Calculated properties

crystal	symmetry	system	theory	remark	result
Co–Ir pair (neutral atoms, isolated)	-	lowest-energy electronic solution found	scalar-relativistic r2SCAN	-	energy of the second-lowest electron configuration found relative to the lowest at r = 0.4 Å 0.74 eV; energy of the second-lowest electron configuration found relative to the lowest at r = 0.45 Å 0.28 eV; energy of the second-lowest electron configuration found relative to the lowest at r = 0.5 Å 0.18 eV; energy of the second-lowest electron configuration found relative to the lowest at r = 0.6 Å 0.21 eV; energy of the second-lowest electron configuration found relative to the lowest at r = 0.8 Å 0.91 eV; energy of the second-lowest electron configuration found relative to the lowest at r = 0.9 Å 0.71 eV
model native oxide of Cu: Cu2O(100), bridging OH coverage 5.6 per nm²	-	bis(ethylcyclopentadienyl)ruthenium adsorbed on a full inhibitor layer of butanethiol (bound by BuSH + OH* → C4H9S* + H2O; 5.6 per nm²), less one molecule per cell,, 1.43 nm² supercell	transition-state theory on optB88-vdW//r2SCAN+rVV10	not checked against measurements; with estimated vibrations	Arrhenius activation energy for molecular desorption (250 °C) 0.84 eV; log10 of the molecular desorption rate constant in s⁻¹ at 150 °C 8.3; log10 of the molecular desorption rate constant in s⁻¹ at 250 °C 10.2; log10 of the molecular desorption rate constant in s⁻¹ at 350 °C 11.5
gas-phase reaction SbEt3 + H2O → SbEt2(OH) + C2H6	-	-	CCSD(T)//PBE0-D3(BJ)	not checked against measurements; the barrier from the reactants' complex may be much higher	apparent enthalpy barrier of the single step at 298 K, relative to infinitely separated reactants 193.9 kJ/mol
dissociative electron attachment to gas-phase CClBr3 yielding CClBr2⁻ + Br	-	-	r2SCAN-D4//ωB97X-D3(BJ)	not checked against measurements	thermochemical threshold at 0 K -0.06 eV
TiN (titanium nitride)	Fm-3m	free-standing (100) slab, 0.64 nm thick,, 3-atomic-layer slab, ordered Cl adsorption on the top side at a coverage of 5.6 × 10¹⁴ atoms/cm², conduction along [011] at 300 K	RPBE on rescaled r2SCAN geometries	not checked against measurements	width-normalised Sharvin conductance G_Sh/W 7.21 G₀/nm; ballistic Landauer conductance per cross-sectional area G/A 0.871 ×10¹⁵ S/m²; specific ballistic conductance (G/A) divided by its bulk value 0.708; σ/σ_bulk (same constant τ) 0.617; ballistic conductance ratio G/G_clean (same crystallographic direction) 0.748
oxygen vacancy in amorphous In–Ga–Zn–O (In:Ga:Zn = 1:4:1)	-	174-atom supercell, sample 8	HISS + transition-state theory with r2SCAN prefactors	a learned potential made the glass; not checked against measurements	log10(D [cm²/s]) (q = +2, T = 100 °C) -23.1; log10(D [cm²/s]) (q = +2, T = 200 °C) -18.4; log10(D [cm²/s]) (q = +2, T = 300 °C) -15.3; log10(D [cm²/s]) (q = +2, T = 400 °C) -13.2
methyl-terminated amorphous SiO2 with residual OH (2.8 Si-CH3 and 1.4 OH per nm²), a model of SiOCH	-	tetrakis(dimethylamido)hafnium adsorbed on a full inhibitor layer of butylphosphonic acid (bound by BuPO3H2 + OH* → PC4H10O3* + H2O; 0.7 per nm²), lateral cell area 1.45 nm², under 10 Pa of gas	transition-state theory on r2SCAN+rVV10	not checked against measurements; one patch of a glass that a learned potential made; the slab may have a lower form; with estimated vibrations	common logarithm of the fraction of sites occupied by the intact molecule at equilibrium at 250 °C, disregarding reactions -8.5
a-InGaZnO4 cooled at a rate of 270 × 10¹² K/s	-	Ga atom (bonded to 4 O; 3.65 Å from the defect) at interstitial H (charge +1; as a hydroxyl; nearest metals Ga at 2.3 Å, Zn at 2.5 Å, Zn at 2.7 Å, In at 2.8 Å and In at 3.5 Å)	HSE06 on r2SCAN geometries	such values missed their lab check; a learned potential made the glass; includes a lasting rearrangement of the glass	NQCC C_Q for Ga-71 11.1 MHz
gaseous CuCl(NCMe)	-	name: (acetonitrile)chlorocopper	r2SCAN-D4//ωB97X-D3(BJ)	not checked against measurements; the double hybrid and the other functionals disagree	VIE 8.58 eV; ionization energy (adiabatic) 8.55 eV
amorphous gallium zinc oxide with an atomic Ga:Zn ratio of 5:1	-	Ga atom (bonded to 4 O; 2.98 Å from the defect) at interstitial H (charge -1; as H on metal; nearest metals Ga at 1.5 Å, Ga at 1.8 Å, Ga at 3.0 Å, Ga at 3.1 Å and Ga at 3.2 Å)	LAK on r2SCAN geometries	such values missed their lab check; a learned potential made the glass; usually not the lowest form at this charge	NQCC C_Q for Ga-71 15.6 MHz
bond breaking in a free AsH molecule to give neutral As and H atoms	-	-	r2SCAN-D4//ωB97X-D3(BJ)	not checked against measurements	0 K bond dissociation energy 2.83 eV
Ru(0001)-p(2×2)-O (θ = 1/4, hcp sites)	-	C atom (bonded to 4 C) of intact adsorbed tBuCOOH, surface coverage 0.99 nm⁻²	r2SCAN on r2SCAN+rVV10 geometries	the hole is probably overscreened in this small cell	Bader charge of C with the core hole (hole charge included) -1.00 e; core-hole-induced increase in the adsorbate's Bader electron count (overestimates CT) 0.36
amorphous In-Ga oxide (In:Ga = 1:1)	-	O atom (neighbours Ga at 1.87 Å (which has 4 O), In at 2.15 Å (6 O), In at 2.19 Å (6 O); 3.26 Å from the defect) at an O vacancy (charge +2; the missing O was bonded to 1 In and 2 Ga; nearest metals Ga at 1.8 Å, In at 2.3 Å, Ga at 2.7 Å, Ga at 2.8 Å and In at 3.2 Å)	HSE06 on r2SCAN geometries	such values missed their lab check; a learned potential made the glass; includes a lasting rearrangement of the glass	¹⁷O quadrupole coupling constant (C_Q) 3.73 MHz; electric field gradient asymmetry parameter 0.43
zinc-blende gallium phosphide	F-43m	O_P, defect charge of +1	GGA-PBEsol	rough, as an atom is too loosely held to be harmonic	on-site force constant of O along the softest direction 3.6 eV/Å²; on-site IFC of O (intermediate axis) 9.9 eV/Å²; on-site force constant of O along the stiffest direction 9.9 eV/Å²
t-phase ZrO2 (P42/nmc) doped with 3.12% Sc (cation-site basis) and 1.56% Cl (anion-site basis)	-	stress-free, Zr31ScO63Cl SQS supercell, one configuration	r2SCAN+rVV10	not checked against measurements	direction-averaged optical permittivity 5.07
otherwise H-terminated Si(110)	-	band of the scissor of SiH2 bonded to Ge and Si (one mode per cell) at the reacting site after the step Si2H6(g) → Si2H5* + H* (at two bonded surface atoms (bare Ge and bare Ge)), cell area 1.3 nm²	rev-vdW-DF2	the product may have lower forms	harm. freq. 880 1/cm